First-principles data

Crystal  Case  Functional  Remark  Gibbs energy of activation at 25 °C taken as the largest increase from the reactants or any preceding minimum [kJ mol⁻¹]  lg(k/s⁻¹) per bond from Eyring theory at 25 °C and c(etchant) = 1 mol/L
the aqueous cleavage of the Si-H bond of Si(GeH3)(SiH3)(OH)-H (a cluster model of SiGe) by HF  3 further explicit waters, etchant at 1 mol/L, associative path  r²SCAN-D4/SMD//B3LYP-D4  this method missed its lab check  53.1  3.5
HF-mediated Si–N bond scission in the SiCN model cluster Si(NH<sub>2</sub>)<sub>3</sub>-N(CH<sub>3</sub>)<sub>2</sub> in water  explicit solvation by 3 further H2O, 1 mol dm⁻³ etchant, by an associative mechanism  LC-ωPBE-D3(BJ)/SMD//B3LYP-D4  this method missed its lab check; ωB97M-V's Si-N barriers are far below those from measured etch rates  26.9  8.1